Calculated properties

Within r2SCAN, Al16P8I13Br11 (space group P1) is found to have a bulk modulus of 12 GPa.

MgBe2S3 (space group R3m) was studied in HSE06, where its formation energy equals -1.19 eV per atom.

Within r²SCAN+rVV10, BiAsO4 (space group I41/amd) is found to have a shear modulus of 36 GPa and a Young's modulus of 98 GPa.

RbSbOF4 (space group P21/m) was studied in r²SCAN+rVV10, where its volume equals 15.4 Å³ per atom.

Cd3SiO5 (space group P4/nmm) (start: HSE06) was studied in G0W0@HSE06 (with r²SCAN's spin-orbit coupling added), where its least direct gap by G0W0 from HSE06 with spin-orbit coupling equals 3.33 eV and its excess of the least direct gap over the band gap by G0W0 from HSE06 with spin-orbit coupling equals 0.00 eV.

Within HSE06, WO3 (space group P31m) is found to have a magnetic moment of 0.00 μB per atom.

The (310) surface of MnGe2O6 (space group Pbcn) was studied in r2SCAN, where its surface energy equals 1.29 J/m².

Neutral V_N in LuHf2N2 (space group R-3m) (μ_N at the N-rich limit) was studied in r2SCAN, where its formation energy equals 4.39 eV.

Within r2SCAN, CaSiF6 (space group R-3) is found to have a bulk modulus of 12 GPa.

Ca3Ga (space group Pnma) was studied in r2SCAN, where its formation energy equals -0.30 eV per atom.

Within r2SCAN, Ti2Mn2Pd3Bi (space group P4/nmm) is found to have a formation energy of -0.35 eV per atom.

Within PBEsol, the (100) facet of TiRe (space group Pm-3m) is found to have a surface energy of 3.16 J/m².

Co4Pt23 (space group P-31m) was studied in r2SCAN (remark: the magnetic order is undecided), where its magnetic moment equals 0.00 μB per atom.

Within r2SCAN, LaCo2Ge2 (space group I4/mmm) is found to have a shear modulus of 65 GPa and a Young's modulus of 161 GPa.

Within r²SCAN, against HSE06's band edges, K_Ba in Ba3ZnO4 (space group R-3c) is found to have a defect's deepest level, from the nearer band edge of 0.59 eV and a dopant acceptor level above the valence-band top of 0.59 eV.

Within r²SCAN+D3, the (121) facet of Ca2ZrSnN4 (space group P2/c) is found to have an ionization energy of 3.80 eV.

Within r2SCAN, LaPaO4 (space group I41/amd) is found to have a shear modulus of 56 GPa and a Young's modulus of 153 GPa.

Within G0W0@r²SCAN, with spin-orbit coupling where it matters, at 300 K, Ga3BN4 (space group Cm) (start: r²SCAN, carriers: electrons) is found to have a density-of-states mass of the electrons by G0W0 of 0.29 mₑ.

Within r2SCAN, the (210) facet of CaMgAl2Si2N6 (space group Pc) is found to have a surface energy of 2.14 J/m².

BaLaNiPd (space group Pmmn) was studied in r²SCAN+rVV10, where its density equals 6.89 g/cm³, its cohesive energy equals 4.32 eV/atom and its states at Fermi level equals 0.748 per eV per atom.

Within r2SCAN, TlHfO(AsO4) (space group P21/c) is found to have a volume of 16.4 Å³ per atom.

Ti2NbCd2N2 (space group R3m) was studied in r2SCAN, where its formation energy equals -1.03 eV per atom.

Within HSE06, La2CuNiO6 (space group C2/m) is found to have a theoretical band gap of 0.00 eV.

The (110) facet of Cs2GaAlTe4 (space group I-42m) was studied in band alignment in G0W0 (on r²SCAN's bands), where its ionisation energy by G0W0 equals 4.02 eV and its electron affinity by G0W0 at the most stable face equals 1.28 eV.